an isolated pair of neutral Mn and Cs atoms, lowest electronic state found / scalar-relativistic r²SCAN / energy of the highest occupied orbital at an internuclear distance of 0.3 Å: -4.00 eV / energy of the highest occupied orbital at an internuclear distance of 0.35 Å: -3.57 eV / energy of the highest occupied orbital at an internuclear distance of 0.4 Å: -5.83 eV / energy of the highest occupied orbital at an internuclear distance of 0.45 Å: -6.13 eV / energy of the highest occupied orbital at an internuclear distance of 0.5 Å: -5.99 eV / energy of the highest occupied orbital at an internuclear distance of 0.6 Å: -5.59 eV
gas-phase dissociative ionization e⁻ + MoF5(NHtBu) → MoF5⁺ + NHtBu + 2 e⁻ / B2GP-PLYP-D3(BJ)//ωB97X-D3(BJ) (remark: not checked against measurements) / thermodynamic energy threshold E_thr at 0 K: 12.45 eV
isolated Mn atom on suspended defect-free graphene, strained 4% biaxially in tension, relaxed adsorption geometry / r²SCAN+rVV10 (remark: this method missed its lab check) / d⊥ from the sheet mid-plane: 2.02 Å
anatase TiO2 with 2 In for Ti and 2 interstitial Li in 8 formula units, lowest arrangement found, stress-free, space group P1, the ideal anatase cell's axes a ≤ b / LDA (remark: not checked against measurements; includes local shifts around the defects) / site-averaged Ti polar displacement δa: 0.002 Å / average Ti polar off-centering along b: 0.003 Å / average polar displacement of Ti along c: 0.023 Å / ionic polarization calculated from formal charges: 6.6 μC/cm2
clean Mo(110) surface, O atom (in C10H14CuO4; bonded to C and Cu, and to Mo of the surface) of the adsorbed product of the step Cu(acac)2 → Cu(acac)* + acac*, at a coverage of 0.89/nm² / RPBE ΔSCF on r²SCAN+rVV10 geometries (remark: its lab check passed, but had no case like this; the product may have lower forms) / O 1s core-electron binding energy (CEBE) from EF on a scale anchored to one measured line: 531.30 eV
gaseous ZnH(OMe), name: hydrido(methoxo)zinc / PBE0-D3(BJ)//ωB97X-D3(BJ) (remark: not checked against measurements; the ion is at best metastable) / EA (adiabatic): -0.01 eV / vertical electron detachment energy of the anion: 0.84 eV
vacant O site near the interface of SiO₂ on the (001) surface of Si₀.₇₅Ge₀.₂₅ strained to Si, 0.9 Å into the Si0.75Ge0.25 from interface 1, total charge 0, reaction: Si-Si + HF → Si-F + H-Si / r2SCAN (remark: one path at one site in one model; not checked against measurements) / TS energy referenced to the separated reactants, neutral site and gas-phase HF: 0.74 eV / final-state energy on the reaction path, measured from the unreacted neutral site and isolated HF: -1.66 eV
interfacial boron interstitial in coincidence-matched Al₃Sc(111)/Ti(0001), lowest-energy interstitial site, 1 solute atom per 0.87 nm², 1:4 surface-cell match, 0° rotation, Ti strains of -1.6% and -1.6% / r2SCAN (remark: not checked against measurements; an idealized interface, with no sites tried inside the Ti) / E_seg relative to a bulk Al₃Sc interstitial site (negative = bound): -1.24 eV
LiRhAl2 in Fm-3m, r2SCAN structure / LAK + Boltzmann transport with a constant relaxation time (remark: the same calculation in r2SCAN missed its lab check on Hall coefficients for a constant mean free path) / weak-field ordinary Hall coefficient at 295 K: 0.714 ×10⁻¹⁰ m³/C
CsCl-type InPd, geometry optimized at the r²SCAN level / PBEsol / Fermi velocity averaged over the Fermi surface: 10.7 ×10⁵ m/s
Ba-doped polar orthorhombic HfO₂ (Pca2₁) with Ba on 3.12% of cation sites and charge-compensating vacancies on 1.56% of O sites, one Hf₃₁BaO₆₃ quasi-random supercell as a single-domain (111) film, equibiaxial strain of +2%, Voigt axes set with 1 on the long axis and 3 on the polarization vector counted from the fluorite structure / PBEsol (remark: not checked against measurements) / elastic modulus C44: 80 GPa / elastic modulus C55: 65 GPa / elastic modulus C66: 102 GPa
the Σ21 (541)[-111] symmetric tilt grain boundary in CsCl-type RuAl / RPBE (remark: not checked against measurements) / σGB (grain boundary energy): 1.439 J/m^2
non-crystalline Al₂O₃ on (001)-oriented In₂O₃ in the bixbyite structure, In atom (bonded to 5 O at 2.08 to 2.25 Å; 2.5 Å from the defect's centre; 0.7 Å into the bixbyite In2O3 from the interface) at an O vacancy with added 2 F (charge 0; 0.8 Å into the amorphous Al2O3 from the interface) in a stack / HSE06 ΔSCF (remark: atoms' shifts narrowly missed their lab check; one small model of the interface; includes a wider rearrangement of the stack) / defect-induced shift in the In 3d binding energy of the same atom: 0.39 eV
CoCp2 adsorbed on bare W(110), coverage 0.88 × 10¹⁴ cm⁻², molecular state / rev-vdW-DF2 (remark: partly dissociated, with a bond stretched by over 18%) / shortest bond from adsorbate Co to surface W: 2.56 Å
wurtzite AlN in P6₃mc, Si replacing N, spin magnetic moments of 0 and 1 μB in charge states +5 and +4, respectively, metastable in charge state +4 / r2SCAN (remark: the same atoms are lower as another defect; it has rearranged away from the named sites; one charge is never the lowest (negative U); an unsure charge correction; such energies were too low in their lab check) / vertical emission energy for radiative capture of an electron by the defect in charge state +5: 2.11 eV / vertical photoionization energy for hole emission from charge state +5: 2.80 eV
SiH4 adsorbed on hydroxylated wurtzite ZnO(0001), with 5.6 bridging OH per nm², coverage 0.92 per nm², intact / r²SCAN+rVV10 (remark: the slab has an unscreened polarization field; at best metastable, as a reacted form is lower in r2SCAN+rVV10; a bond of the surface opens) / shortest bond from adsorbate H to surface Zn: 1.70 Å / shortest bond from adsorbate Si to surface O: 1.69 Å / maximum change in Si–H bond length upon adsorption: 0.242 Å
C at a subsurface interstitial site of Si-terminated Mo₃Si(110), 1.5 C atoms/nm², lowest-energy site 2.15–4.3 Å below the surface / RPBE on rescaled rev-vdW-DF2 geometries (remark: the same calculation in rev-vdW-DF2 missed its lab check on pure metals) / absorption energy (C referenced to gas-phase CH₄ − 2 H₂, negative = exothermic): 4.18 eV / ΔE relative to on-surface C: 1.48 eV
post-reaction complex for the gas-phase ligand metathesis Nb(CH₃)₃Cl₂ + Al(CH₃)₃ → Nb(CH₃)₄Cl + Al(CH₃)₂Cl, spin-zero state / r²SCAN-D4//ωB97X-D3(BJ) (remark: not checked against measurements) / ΔH(298 K) relative to separated reactants: -60.2 kJ/mol
the gas-phase dissociative electron attachment e⁻ + CuCl(PF3) → Cu(PF3) + Cl⁻ / ωB97M-V//ωB97X-D3(BJ) (remark: not checked against measurements) / thermodynamic energy threshold E_thr at 0 K: 1.41 eV
bare Cu(111), bis(ethylcyclopentadienyl)ruthenium adsorbed on a full inhibitor layer of hexafluoroacetylacetone (enol) (bound by Hhfac → C5HO2F6* + ½ H2; 2.7 per nm²), less one molecule per cell,, 1.48 nm² cell / transition-state theory on optB88-vdW//r²SCAN+rVV10 (remark: not checked against measurements; the inhibitors move aside, over an unknown barrier; with estimated vibrations) / Arrhenius parameter Ea of molecular desorption at 250 °C: 1.40 eV / decadic logarithm of the molecular desorption rate constant in s⁻¹ at 150 °C: 1.5 / decadic logarithm of the molecular desorption rate constant in s⁻¹ at 250 °C: 4.7 / decadic logarithm of the molecular desorption rate constant in s⁻¹ at 350 °C: 6.9
Al in Fm3̄m, under negative hydrostatic pressure / r2SCAN / relative volume change at 0.8% mean linear strain: 2.4 % / relative volume change at 2% mean linear strain: 6.1 % / relative volume change at 4% mean linear strain: 12.5 % / relative volume change at 6% mean linear strain: 19.1 % / relative volume change at 8% mean linear strain: 26.0 % / relative volume change at 10% mean linear strain: 33.1 %
single Cu atom adsorbed on a pseudomorphic Ir bilayer on Rh(111) / PBEsol (remark: the same calculation in r2SCAN+rVV10 missed its lab check on metal adatoms; the added element's arrangement is assumed) / E_ads (vs. isolated atom, negative = bound): -3.625 eV
gas-phase ion-pair formation e⁻ + MoCpMe2 → MoMe2⁺ + Cp⁻ + e⁻ / PBE0-D3(BJ)//ωB97X-D3(BJ) (remark: not checked against measurements; a ground state's spin is unsure) / thermodynamic energy threshold E_thr at 0 K: 8.85 eV
isolated W⁰–Ir⁰ atom pair, lowest-lying state found, unrestricted orbitals / scalar-relativistic r²SCAN / ⟨S**2⟩ at r = 0.45 Å: 3.76 / ⟨S**2⟩ at r = 0.5 Å: 0.76 / ⟨S**2⟩ at r = 0.6 Å: 0.75 / ⟨S**2⟩ at r = 0.7 Å: 3.76 / ⟨S**2⟩ at r = 0.8 Å: 3.76 / ⟨S**2⟩ at r = 0.9 Å: 3.76